Simulation summary

At the AM05 level, the (101) facet of NbNiSi in No. 131 (13.2 Å thin film) shows a density of states within about 0.2 eV of the Fermi level of 0.882 states/eV per atom.
According to DFT-PBE, chromium disulfide in No. 122 has a density of states within about 0.2 eV of the Fermi level of 0.479 states/eV per atom, a spin polarisation near the Fermi level of 63.36 % and a largest spin moment on one atom of 2.009 μB.
At the rev-vdW-DF2 level, the (110) surface of HfPdBi in I4mm (11.9 Å film) shows a density of states within about 0.2 eV of the Fermi level of 0.671 states/eV per atom.
At the DFT-PBEsol level, the (10-10) facet of hexagonal close-packed strontium (7.2 Å thin film) shows a density of states within about 0.2 eV of the Fermi level of 1.401 states/eV per atom.
At the rev-vdW-DF2 level, a sheet of Ni2P2S3Te3 in Cm (1 layer) shows a density of states within about 0.2 eV of the Fermi level of 0.424 states/eV per atom.
At the DFT-PBE level, the (111) facet of cobalt metal in No. 227 (13.2 Å thin film) shows a density of states within about 0.2 eV of the Fermi level of 1.206 states/eV per atom, a spin polarisation near the Fermi level of -72.10 % and a largest spin moment on one atom of 1.829 μB.
At the RPBE level, the (010) facet of NiAgCu₄ in No. 8 (5.5 Å thin film) (remark: doubtful) shows a density of states within about 0.2 eV of the Fermi level of 0.480 states/eV per atom.
According to revPBE, the (110) facet of TiVSi₄ in No. 22 (8.1 Å thin film) has a density of states within about 0.2 eV of the Fermi level of 0.666 states/eV per atom.
According to revPBE, rock-salt titanium mononitride in No. 225 has a density of states within about 0.2 eV of the Fermi level of 0.435 states/eV per atom and a mean Fermi velocity of 6.890 10⁵ m/s.
At the DFT-r2SCAN level, the (010) surface of WSiGe in Pmmn (4.0 Å film) shows a density of states within about 0.2 eV of the Fermi level of 0.990 states/eV per atom.
At the DFT (LDA) level, the (010) surface of TiTaAl4 in Amm2 (5.9 Å film) shows a density of states within about 0.2 eV of the Fermi level of 0.613 states/eV per atom.
At the DFT-r2SCAN level, WMo₅ in No. 10 shows a density of states within about 0.2 eV of the Fermi level of 0.531 states/eV per atom.
According to DFT (LDA), the (10-10) facet of ZrMo₂N₃ in No. 182 (8.7 Å thin film) has a density of states within about 0.2 eV of the Fermi level of 0.474 states/eV per atom.
According to r2SCAN+rVV10, hcp nickel in No. 194 has a density of states within about 0.2 eV of the Fermi level of 1.683 states/eV per atom, a mean Fermi velocity of 2.359 10⁵ m/s, a spin polarisation near the Fermi level of -82.63 % and a largest spin moment on one atom of 0.693 μB. In the lab, Ni (fcc, Fm-3m) shows an ordered moment of 0.6 μB (for Ni, 0 K, neutron diffraction).
At the r2SCAN+SOC level, the (100) facet of TaZrCu in No. 107 (5.8 Å thin film) shows a density of states within about 0.2 eV of the Fermi level of 1.007 states/eV per atom.
At the DFT (LDA) level, Pd₂SnGe in No. 31 shows a density of states within about 0.2 eV of the Fermi level of 0.236 states/eV per atom.